formula	space group	method	remark	result
trigonal Hg3Mg3S5Te	P3m1	PBEsol	-	elastic constant C44 12.53 GPa; ν_VRH 0.374; speed of sound (longitudinal, polycrystalline) 3.730 km s⁻¹; polycrystalline transverse sound velocity 1.675 km s⁻¹; ΘD (elastic) 191.6 K
tetragonal ordered CdSe0.8Te0.2	I4/m	SevenNet-l3i5 (machine-learned potential)	-	elastic constant C44 23.74 GPa; maximum zone-centre phonon frequency ω_max of the modelled cell 153.4 cm^-1; ν_VRH 0.317; speed of sound (longitudinal, polycrystalline) 3.723 km s⁻¹; polycrystalline transverse sound velocity 1.927 km s⁻¹; ΘD (elastic) 220.3 K
tetragonal W5NbRh2	P-4m2	PET-OMAD-S (machine-learned potential)	-	elastic constant C44 64.90 GPa; ν_VRH 0.340; speed of sound (longitudinal, polycrystalline) 4.990 km s⁻¹; polycrystalline transverse sound velocity 2.458 km s⁻¹; ΘD (elastic) 329.9 K
RbNaLi2Se2	P4mm	PET-OMat-S (machine-learned potential)	-	elastic constant C44 6.27 GPa; ν_VRH 0.269; speed of sound (longitudinal, polycrystalline) 3.318 km s⁻¹; polycrystalline transverse sound velocity 1.864 km s⁻¹; ΘD (elastic) 210.0 K
hexagonal LaAu5	P6/mmm	PET-OMat-S (machine-learned potential)	-	elastic constant C44 12.73 GPa; ν_VRH 0.410; speed of sound (longitudinal, polycrystalline) 3.026 km s⁻¹; polycrystalline transverse sound velocity 1.183 km s⁻¹; ΘD (elastic) 143.6 K
trigonal Ba3Hf2PbO9	P-3m1	SevenNet-0 (machine-learned potential)	-	elastic constant C44 83.10 GPa; ν_VRH 0.254; speed of sound (longitudinal, polycrystalline) 5.453 km s⁻¹; polycrystalline transverse sound velocity 3.133 km s⁻¹; ΘD (elastic) 417.1 K
rhombohedral NaRhCl6	R-3	SevenNet-0 (machine-learned potential)	doubtful: it relaxed to a cell whose proportions differ from the given one's by over 8%	elastic constant C44 4.47 GPa; ν_VRH 0.347; speed of sound (longitudinal, polycrystalline) 2.719 km s⁻¹; polycrystalline transverse sound velocity 1.317 km s⁻¹; ΘD (elastic) 147.8 K
trigonal Mg2HgP2	P3m1	PET-OMAD-S (machine-learned potential)	-	elastic constant C44 22.58 GPa; ν_VRH 0.349; speed of sound (longitudinal, polycrystalline) 4.156 km s⁻¹; polycrystalline transverse sound velocity 1.999 km s⁻¹; ΘD (elastic) 248.4 K
tetragonal In3BiTe4	I4/mmm	PET-OMat-S (machine-learned potential)	-	elastic constant C44 9.67 GPa; ν_VRH 0.318; speed of sound (longitudinal, polycrystalline) 2.768 km s⁻¹; polycrystalline transverse sound velocity 1.431 km s⁻¹; ΘD (elastic) 149.0 K
In4P2AsSb	I-4	GFN1-xTB (tight binding)	-	elastic constant C44 17.22 GPa; ν_VRH 0.384; HV (empirical estimate) 2.247 GPa; speed of sound (longitudinal, polycrystalline) 3.892 km s⁻¹; polycrystalline transverse sound velocity 1.689 km s⁻¹; ΘD (elastic) 185.8 K
stannite Ag2CdGeSe4	I-42m	PBEsol	-	elastic constant C44 20.71 GPa; maximum zone-centre phonon frequency ω_max of the modelled cell 260.8 cm^-1; ν_VRH 0.379; speed of sound (longitudinal, polycrystalline) 3.630 km s⁻¹; polycrystalline transverse sound velocity 1.603 km s⁻¹; ΘD (elastic) 182.6 K
trigonal Nb5VC6	P-3m1	PET-OMat-S (machine-learned potential)	-	elastic constant C44 192.2 GPa; ν_VRH 0.260; speed of sound (longitudinal, polycrystalline) 8.271 km s⁻¹; polycrystalline transverse sound velocity 4.714 km s⁻¹; ΘD (elastic) 700.5 K
Ca3S2Te	P-3m1	PET-OMat-S (machine-learned potential)	-	elastic constant C44 37.77 GPa; ν_VRH 0.233; speed of sound (longitudinal, polycrystalline) 5.284 km s⁻¹; polycrystalline transverse sound velocity 3.116 km s⁻¹; ΘD (elastic) 345.9 K
tetragonal MgSc2Pd3	P4/mmm	PET-OMat-S (machine-learned potential)	-	elastic constant C44 45.80 GPa; ν_VRH 0.351; speed of sound (longitudinal, polycrystalline) 4.563 km s⁻¹; polycrystalline transverse sound velocity 2.184 km s⁻¹; ΘD (elastic) 281.0 K
Mg4CdZnO6	P-3m1	PET-OMat-S (machine-learned potential)	-	elastic constant C44 57.12 GPa; ν_VRH 0.281; speed of sound (longitudinal, polycrystalline) 7.008 km s⁻¹; polycrystalline transverse sound velocity 3.871 km s⁻¹; ΘD (elastic) 588.5 K
rhombohedral Ge2Si3C2	R3m	MACE-MPA-0 (machine-learned potential)	-	elastic constant C44 43.78 GPa; ν_VRH 0.319; HV (empirical estimate) 7.316 GPa; speed of sound (longitudinal, polycrystalline) 6.739 km s⁻¹; polycrystalline transverse sound velocity 3.476 km s⁻¹; ΘD (elastic) 469.9 K